Na2Nb2MoS6 in R32
functional: r2SCAN meta-GGA
me*: 0.72 mₑ

Pd4Pt4Au in I4/mmm
functional: r2SCAN meta-GGA
small-sphere absorption in water over the 400–700 nm range: 14 μm²/μm³
small-sphere absorption in water over the 700–1350 nm range: 2.6 μm²/μm³